Computed values

(100) ScF3 at the fivefold site, ligand transfer F* + BCl3 → Cl* + BFCl2, which hands Cl to a top Sc atom (originally bonded to 5 F; already with 1 Cl in place of as many F), lateral cell area of 1.62 nm² by r2SCAN+rVV10 (remark: not checked against measurements) => energy of adsorption before the reaction step (negative if bound) -1.40 eV, reaction energy from the separated reactants to the separated products, in the surface's lowest form found -0.30 eV
otherwise H-covered diamond(001)-2×1, reaction NH3(g) → NH2* + H* (dissociative adsorption) at the two atoms of one dimer (bare C and bare C), 1.01 nm² slab cell by r2SCAN+rVV10 (remark: not checked against measurements) => energy of adsorption before reaction, with negative values for bound states -0.23 eV, reaction energy relative to the separated reactants -2.90 eV
bare RuO2(110) surface, reaction H2S → SH* + H* (dissociative adsorption), 1.18 nm² slab cell by rev-vdW-DF2//r2SCAN+rVV10 (remark: not checked against measurements; its electronic state is in doubt; r2SCAN+rVV10's magnetism here may be an artefact) => energy of adsorption before reaction, with negative values for bound states -1.35 eV, reaction energy relative to the separated reactants -1.87 eV
β-phase Si3N4(0001) at coverages of 6.0 NH2 nm⁻² and 6.0 NH nm⁻², reaction N-SiH(NH2)2* + NH3 → N-Si(NH2)3* + H2 (co-reactant's ligand exchange; following N-H* + SiH2Cl2 → N-SiH2Cl* + HCl and then N-SiH2Cl* + NH3 → N-SiH2(NH2)* + HCl and then N-SiH2(NH2)* + NH3 → N-SiH(NH2)2* + H2; the grafted Si is bonded to one NH of the surface), periodic cell with a 1.50 nm² cross section by RPBE//r2SCAN+rVV10 (remark: not checked against measurements) => energy change on reactant adsorption (adsorbed minus separated) 0.01 eV, reaction energy with reactants and products at infinite separation -0.23 eV, net energy change from isolated reactants to isolated products at the most favorable site examined -0.24 eV, ΔE (separated reactants → adsorbed products, before desorption) -0.22 eV, E_des of the gas-phase product 0.00 eV
bare InAs(110) surface, reaction TiCl4 → TiCl3* + Cl* (dissociative adsorption), 1.57 nm² slab cell by rev-vdW-DF2//r2SCAN+rVV10 (remark: not checked against measurements) => energy of adsorption before reaction, with negative values for bound states -0.80 eV, reaction energy relative to the separated reactants -0.84 eV
β-ZrF4(100), ligand transfer F* + SiFCl3 → Cl* + SiF2Cl2, which hands Cl to a top Zr atom (originally bonded to 6 F), 1.54 nm² cell by ωB97M-V//r2SCAN+rVV10 (remark: not checked against measurements) => energy of adsorption before the reaction step (negative if bound) -0.74 eV, reaction energy before product desorption, relative to the separated reactants -0.64 eV, reaction energy from the separated reactants to the separated products, in the surface's lowest form found -0.26 eV
otherwise clean AlN(10-10) surface, reaction H2(g) + Cl* → H* + HCl(g) (exchange with a surface group; the molecule's H atom bonds to the surface group's Cl atom, and the rest of the molecule stays on the surface) at a surface Al atom, adjacent N-H group, surface supercell of 1.23 nm² by r2SCAN+rVV10 (remark: not checked against measurements) => energy of adsorption before reaction, with negative values for bound states -0.32 eV, energy of the separated products relative to the separated reactants 2.46 eV
Ge(100)-(2×1), with one SH and one H on each dimer, and every SH on the same side of the row, etch step (*Ge)2(*GeH)Ge(SH) + HCl(g) → (*Ge)2(*GeH)GeCl + H2S(g) (HCl replacing SH), at the Ge that starts bonded to S at 2.27, Ge at 2.45, Ge at 2.46 and Ge at 2.51 Å, whose 2.27 Å bond breaks, 1.28 nm² cell by HSE06-D3(BJ)//r2SCAN+rVV10 with a CCSD(T) cluster correction (remark: not checked against measurements) => energy change on adsorption of the intact reactant (negative if bound) -0.30 eV, ΔE_rxn with reactants and products at infinite separation -0.14 eV, energy of the adsorbed products relative to the separated reactants -0.38 eV, desorption energy E_des of the volatile product 0.24 eV